DFT results

tetragonal CoNiSi₂ (space group P4/mmm); DFT-PBE; ΔEf -0.4 eV per atom
orthorhombic Sn₈AgAu (space group C222); DFT-r2SCAN (remark: doubtful: it includes the strain energy of another functional's geometry); ΔEf 0.1 eV per atom
orthorhombic TiTaSi₄ (space group F222); DFT-PBE; ΔEf -0.5 eV per atom
monoclinic Al₂InSc₂N₅ (space group C2/m); PW91; ΔEf -1.1 eV per atom